[HSE06] GaN (gallium nitride), Ca_Ga-Fe_Ga complex, charge +1, spin 5/2, about Cs symmetry, nucleus: Ga with 4 N at 1.92 to 1.97 Å, 6.24 Å from the atom with the most spin, mean of 2 alike (remark: the ground state is unsure; the isotropic part lacks core polarization): ⁶⁹Ga A-tensor eigenvalue of least magnitude = -18.3 MHz, gallium-69 hyperfine parameter along the principal axis of second-strongest coupling = -19.1 MHz, ⁶⁹Ga principal hyperfine coupling constant (largest in magnitude) = -19.5 MHz
[RPBE ΔSCF on r²SCAN+rVV10 geometries] bare TiN(100), Cl atom (bonded to Si, and to Ti of the surface; one of 2 alike) of intact adsorbed SiMe2Cl2, coverage 0.86 per nm² (remark: not checked against measurements; partly dissociated, with a bond stretched by over 18%; at best metastable, as a reacted form is lower): core-level Cl 2p3/2 binding-energy shift (relative to Cl bonded to Si in gaseous SiMe2Cl2, after adding the adsorbate-free surface's work function) = -3.86 eV
[DD-PBE0 on HSE06 geometries] 4H-SiC, B_C-P_Si complex, 4H polytype, charge +1, spin 1/2, on the quasi-cubic site of C and the quasi-cubic site of Si, about C1 symmetry, nucleus: Si with 3 C at 1.88 to 1.90 Å and 1 B at 1.95 Å, 1.95 Å from the atom with the most spin (remark: the isotropic part lacks core polarization): ²⁹Si isotropic hyperfine coupling constant = 17.0 MHz, b(²⁹Si) (A∥ = a + 2b) = 0.36 MHz
[PBEsol ΔSCF on r²SCAN+rVV10 geometries] adsorbate-free Ta (110) facet, O atom (in ORu; bonded to Ru, and to 2 Ta of the surface) of reacted RuO4 (split into ORu (on Ta) and 3 × O (on Ta)), 0.81 nm⁻² coverage (remark: not checked against measurements; other products may be lower): ΔBE(O 1s) vs. O bonded to Ru in RuO4(g) (adsorbate-free surface work function Φ added) = -3.76 eV
[HSE06 on r²SCAN geometries] amorphous In-Ga-Zn oxide (In:Ga:Zn = 3:1:1), O atom (bonded to 2 In and 2 Ga; to 2 In and 1 Ga without the defect; 3.71 Å from the defect) at an O vacancy with one H 2.1 Å away (charge -1; as H on metal; the missing O was bonded to 1 In and 3 Zn; the metals nearest to the vacant site are Zn at 1.6 Å, Zn at 1.9 Å, In at 2.0 Å, Zn at 2.7 Å and Zn at 3.3 Å) (remark: such values missed their lab check; a learned potential made the glass; it may ionize in a larger cell; metals trap two of the electrons, and in HSE06 such forms are almost never as stable as charge +1): ¹⁷O C_Q = 2.23 MHz
[ωB97M-V/SMD//B3LYP-D4] reaction intermediate for oxidation of the Ga-As bond in Ga(OH)2(H2O)-AsH2 (GaAs cluster) by aqueous Cl2, 3 further explicit waters, etchant at 1 mol/L, multistep oxidation; at this point: with the bond whole and no new group other than water on the metal after the oxidant has split: Wiberg bond order between the central Ga and the leaving As = 0.58, q_IAO(central Ga) = 1.27 e, q_IAO(leaving As) = 0.62 e
[DD-PBE0 on HSE06 geometries] cubic Y2O3 in Ia-3, Ge on Y's site next to a vacancy of O, charge 0, spin 1/2, on the Y site with 6 O at a mean 2.28 Å, about C1 symmetry, nucleus: O with 4 Y at 2.21 to 2.35 Å, 3.86 Å from the atom with the most spin (remark: this charge is never the stable one): isotropic hyperfine parameter a for ¹⁷O = -11.6 MHz, ¹⁷O anisotropic HFCC A_aniso (A∥ = A_iso + 2A_aniso) = -2.73 MHz, spin-up minus spin-down electron count in the atom's Voronoi cell = 0.039 electrons
[transition-state theory on r²SCAN+rVV10] clean (110) facet of GaSb, etch step *GaF + HF(g) → *GaF-F + H (on 1 Sb), where F is shared with Ga (HF splitting its H-F bond; once the site has reacted with 1 HF), 1.58 nm² supercell (remark: not checked against measurements): log10 of the elementary-step rate per free surface site in s⁻¹ from the gas at p = 1 Torr and T = 250 °C = 4.4, log10 of the elementary-step rate per free surface site in s⁻¹ from the gas at p = 1 Torr and T = 600 °C = 3.7, log10 of the rate constant in s⁻¹ for passage from the adsorbed state through the TS at 25 °C = 2.5, log10 of the rate constant in s⁻¹ for passage from the adsorbed state through the TS at 250 °C = 6.9, log10 of the rate constant in s⁻¹ for passage from the adsorbed state through the TS at 600 °C = 9.4
[LAK with a full core hole on r²SCAN geometries] non-crystalline In–Ga–Zn oxide with [In]:[Ga]:[Zn] = 2:3:1, O atom (neighbours Ga at 1.80 Å (which has 5 O), In at 2.04 Å (6 O), Zn at 2.13 Å (6 O)), no defects, quench #1, broadening = 1 eV, energy calibrated to expt. ZnO peak (remark: such values missed their lab check; a learned potential made the glass): oxygen K-edge XAS onset (0.25 Mb cross-section threshold) = 531.72 eV, O K-edge absorption centroid position in the 528–548 eV window = 538.73 eV, energy of the 1st of 4 peaks in the oxygen K-edge X-ray absorption spectrum = 534.6 eV, O K-edge NEXAFS peak energy (2nd peak out of 4) = 538.8 eV, position of the 3rd of 4 oxygen K-edge X-ray absorption peaks = 540.5 eV, oxygen K-edge absorption peak energy (4th of 4 peaks) = 545.3 eV
[r²SCAN+rVV10] freestanding (111)-oriented ZrO2 thin film 10 cation layers thick, cut from the ferroelectric orthorhombic Pca2_1 phase, polar c axis, OH⁻ groups added to the positive face and H⁺ ions to the negative face, 1 of each per 46 Å² surface cell (remark: not checked against measurements; the bare film is only metastable; sensitive to the arrangement of H): ionization energy shift with respect to the bare film (referenced to the bulk band edge, average of both faces) = -0.76 eV
[rev-vdW-DF2] NH2 on I-precovered Mo(110) (6.2 I/nm²), 1.12 nm² surface supercell: closest N(ads)–Mo(surf) contact = 2.13 angstrom, N-H bond length of the adsorbed species = 1.03 angstrom
[HSE06] MgO in Fm-3m, B on Mg's site next to Li on Mg's site, in its lowest form at each charge (remark: not checked against measurements): acceptor ionization energy (0/-1) = 6.36 eV, linear pressure coefficient of ε(0/-1) − E_VBM = 4 meV/GPa, rate of change with pressure of E_C − E_T for the (0/-1) level = 60 meV/GPa
[r²SCAN+rVV10//rev-vdW-DF2] Ru(acac)2(CO)2 adsorbed on Ru(0001) precovered with 12.6 Si per nm², 1.59 nm² cell, acac: acetylacetonate (remark: the same calculation in rev-vdW-DF2 missed its lab check on clean surfaces; the surface itself rearranges; an adsorbed state may be short-lived; the layer has a lower arrangement that the search missed; the search may have missed a lower arrangement of the layer): E_ads (negative if bound) = -1.39 eV, weakening of adsorption relative to the clean surface (positive if weaker) = 2.31 eV
[rev-vdW-DF2//r²SCAN+rVV10] α-cristobalite SiO2(101) with 4.9 single silanols per nm², reaction O-SiH2(NMe2)* + H2O → O-SiH2(OH)* + HNMe2 (co-reactant's ligand exchange; following O-H* + SiH2(NMe2)2 → O-SiH2(NMe2)* + HNMe2; the grafted Si is bonded to one O of the surface), 1.63 nm² cell (remark: r2SCAN+rVV10 missed its lab check on barriers): E_a (from the adsorbed state) = 0.55 eV, ΔE_TS (vs. separated reactants) = -0.10 eV, reverse activation energy relative to the adsorbed products = 0.54 eV, overall activation energy (maximum energy increase from any state to any later state, including desorption) = 0.66 eV
[LAK on r²SCAN geometries] Ia-3 In2O3 with 9.5×10²⁰ Te atoms/cm³ occupying 3.12% of the In positions, charge-neutral periodic doping, site bonded to 6 oxygen atoms, cell fixed to the undoped r2SCAN lattice, dopant site symmetry 3, no spin-orbit interaction (remark: not checked against measurements; another form is close in energy, and other methods may prefer it; one dopant per cell can't show mixed charge states): number of conduction electrons per impurity atom = 1
[r²SCAN+rVV10] BPSG with an atomic ratio B:P:Si = 3:2:14 (modeled as Si28B6P4O75), reaction Si-O + CH3OH → Si-OCH3 + H-O of one molecule with one Si-O bond, precursor state, intact molecule beside a representative 1.6 Å bond in a 138° Si–O–Si bridge, target Si bound to 4 O, departing O to 2 Si (remark: the glass is a bond-switching model): Si(attacked)–O(leaving) distance = 1.60 angstrom, internuclear distance r between the attacked silicon and the oxygen of the attacking molecule = 4.08 angstrom, distance d(O–H) between the molecule's O and the H being transferred = 0.97 angstrom, distance between the leaving O and the transferred H = 5.04 angstrom